First-principles data

At the r²SCAN+SOC level, RhMo4 [R-3m, #166] shows a formation energy of 0.10 eV per atom.
According to DFT-LDA, PbAu2BaTe4 [I222, #23] (remark: doubtful: it relaxed to a cell whose proportions differ from the given one's by over 8%) has a formation energy of -0.43 eV per atom.
According to r²SCAN+D3(BJ), BiSrPO6 [P312, #149] has a formation energy of -1.97 eV per atom.
At the DFT-LDA level, In2B4As3Sb3 [P3m1, #156] shows a formation energy of 0.30 eV per atom.
According to HSE06 hybrid DFT, CoCu5 [Cmmm] has a formation energy of 0.00 eV per atom.
At the LAK level, YLaSiSe [R3m, #160] (remark: doubtful: it includes the strain energy of another functional's geometry) shows a formation energy of -1.45 eV per atom.
According to PET-OMat-S (machine-learned potential), V2Ti [Fd-3m, #227] has a formation energy of 0.07 eV per atom.
According to MACE-MPA-0 (machine-learned potential), B5N2P2As [I-4m2, #119] has a formation energy of -0.15 eV per atom.